Calculated properties

Sr2Ir2Si (space group C2/c, #15) by r²SCAN -> electronic density of states at the Fermi level N(E_F) 0.29 per eV per atom
LaRuSn2 (space group Cmcm, #63) by r²SCAN -> electronic density of states at the Fermi level N(E_F) 0.51 per eV per atom
La3AcRu (space group C2/m) by r²SCAN -> electronic density of states at the Fermi level N(E_F) 1.08 per eV per atom
Li2ScTiS4 (space group P2/m, #10) by r²SCAN -> electronic density of states at the Fermi level N(E_F) 0.15 per eV per atom
MgTi2CrIr2Al2 (space group P-4m2) by r²SCAN -> electronic density of states at the Fermi level N(E_F) 0.19 per eV per atom
Mn2AuC (space group P63/mmc) by r²SCAN -> electronic density of states at the Fermi level N(E_F) 0.36 per eV per atom
Th2Zn17-type Dy2Zn17 by r²SCAN -> electronic density of states at the Fermi level N(E_F) 0.21 per eV per atom
Co9Se8 (space group Fm-3m, #225) by r²SCAN -> electronic density of states at the Fermi level N(E_F) 0.53 per eV per atom
ScSe (space group Cmcm, #63) by r2SCAN+rVV10 -> electronic density of states at the Fermi level N(E_F) 0.43 per eV per atom
Cu7Ag (space group C2/m, #12) by r²SCAN -> electronic density of states at the Fermi level N(E_F) 0.28 per eV per atom
Hf4TaN4 (space group I4/m, #87) by r²SCAN -> electronic density of states at the Fermi level N(E_F) 0.27 per eV per atom
Sc2Rh3Al (space group Cmmm, #65) by r²SCAN -> electronic density of states at the Fermi level N(E_F) 0.16 per eV per atom
Mg2ZnIn (space group P4/mmm, #123) by r²SCAN -> electronic density of states at the Fermi level N(E_F) 0.34 per eV per atom
CaCr4C4 (space group I4/m, #87) by r²SCAN -> electronic density of states at the Fermi level N(E_F) 0.36 per eV per atom
LaCoPd2Ga4 (space group R-3m, #166) by r²SCAN -> electronic density of states at the Fermi level N(E_F) 0.41 per eV per atom
La2Pd2Pt4P (space group I4/mmm, #139) by r²SCAN -> electronic density of states at the Fermi level N(E_F) 0.39 per eV per atom
Sc3ZrB8 (space group P6/mmm, #191) by r²SCAN -> electronic density of states at the Fermi level N(E_F) 0.24 per eV per atom
Ir3Se8 (space group R-3, #148) by r²SCAN -> electronic density of states at the Fermi level N(E_F) 0.38 per eV per atom
Sr5P9 (space group Fdd2, #43) by r²SCAN -> electronic density of states at the Fermi level N(E_F) 0.24 per eV per atom
Zr3Rh2Ag (space group P4/mmm, #123) by r²SCAN -> electronic density of states at the Fermi level N(E_F) 0.86 per eV per atom
MoMn5Co6 (space group Immm) by r²SCAN -> electronic density of states at the Fermi level N(E_F) 0.51 per eV per atom
Ca6MgIn5 (space group Cmmm, #65) by r²SCAN -> electronic density of states at the Fermi level N(E_F) 0.46 per eV per atom
La2PtZn3 (space group Pmm2, #25) by r²SCAN -> electronic density of states at the Fermi level N(E_F) 0.65 per eV per atom
CaScB4 (space group P6/mmm, #191) by r²SCAN -> electronic density of states at the Fermi level N(E_F) 0.18 per eV per atom